Simulation summary

Compound; Space group; Functional; D(E) averaged from about 0.4 eV below to about 0.4 eV above E_F [states/eV per atom]
Al4 Au1 Ru3; No. 47; GGA-PBEsol; 0.290
Y2Pt3CuGa4; P-4m2; HSE12s; 0.442